Calculated properties

According to r2SCAN meta-GGA, interstitial hydrogen in a stack of amorphous HfO<sub>2</sub> sandwiched between W(110) electrodes (8.7 Å from the electrode's outer plane at interface 1, in the amorphous HfO2, 8.8×10¹³ per cm²) (remark: one site in one model) has a charge state adopted at the electrode's Fermi energy of -1 e, a defect-induced gain in Bader electrons of the electrode of -0.31, a Bader partial charge of H of -0.55 e and a shortest bond length of the H atom, to Hf of 1.92 Å.